First-principles data

hexagonal AlN [P6₃mc], Al PKA, wurtzite structure, bonded to 4 N, 192-atom cell at 0 K, kicked along [-0.52 1 -0.48 0.13], 41° from pointing at a bonded neighbour, on a line that passes 0.4 Å from the Al atom 3.1 Å ahead, one trajectory after a recoil of 61.6 eV / PBEsol on r2SCAN geometries (remark: not checked against measurements) / trajectory maximum of E_pot − E_pot(perfect crystal) 43.87 eV
AbbA/CaaC/BccB/CbbC-stacked 4-layer GaSe, sites lettered from the bottom, anions in capitals / rev-vdW-DF2 (remark: not checked against measurements) / VBM relative to the vacuum level above -5.415 eV / E_CBM − E_vac (top side) -4.384 eV
free-standing (101)-oriented anatase TiO₂ film (I41/amd, 6 cation layers thick), 2×1 cell, bare, doped with 2 Lu for Ti and 1 O vacancy per 39 Å² cell, dopants in the second cation layer / LDA on r2SCAN+rVV10 geometries (remark: the same calculation in r2SCAN+rVV10 missed its lab check) / segregation energy of Lu from the film's middle, negative if favorable 0.023 eV per Lu
ZrHfO₄ [Pc], vacancy-Si pair (V_{O}–Si_{Hf}), polar orthorhombic phase, Hf and Zr in alternate (001) planes, charge -1, spin 1/2, on the O site with 2 Hf and 1 Zr at a mean 2.11 Å, about C1 symmetry, nucleus: Zr with 7 O at 2.09 to 2.29 Å, 3.12 Å from the atom with the most spin / r2SCAN on HSE06 geometries / e²qQ/h (⁹¹Zr) 18.5 MHz / N↑ − N↓ in the atom's Voronoi cell 0.090 electrons